DFT results

According to RPBE//r²SCAN+rVV10, 2.4 O per nm² adsorbed on fully H-capped Ge(111) (one H on every topmost Ge) (in-plane supercell area: 1.25 nm2) (remark: r2SCAN+rVV10 missed its lab check on level shifts) has a vacuum level shift relative to the unmodified surface, referenced to the electrostatic potential deep in the slab of 0.17 eV.